DFT results

KZn2Bi2 [I4/mmm]
functional: r2SCAN+rVV10
calculated density: 6.83 g cm⁻³
E_hull (compound itself excluded from the hull): 9 meV/atom
cohesion energy: 2.09 eV/atom
DOS at the Fermi level: 0.20 per eV per atom

sanmartinite (ZnWO4)
functional: r2SCAN+rVV10
calculated density: 8.00 g cm⁻³
E_hull (compound itself excluded from the hull): -74 meV/atom
cohesion energy: 5.76 eV/atom
experiment: density 7.872 g/cm³ (sanmartinite (wolframite type), 298 K, X-ray density, X-ray diffraction)